## clean monoclinic HfO2(001) surface, surface Hf atom (bonded to 5 O, and to Cl of the adsorbate; 0.9 Å below the adsorbate-free surface's top heavy atom) beside intact adsorbed TaCl5, adsorbed at a surface density of 0.95 × 10¹⁴ per cm²
HSE06 ΔSCF on r²SCAN+rVV10 geometries results
remark: its lab check passed, but had no case like this; the surface is metastable, as it has a lower form; at best metastable, as a reacted form is lower; less sure for a transition metal in a compound
binding energy offset of the hafnium 4f7/2 photoemission peak from the substrate's own peak: -0.08 eV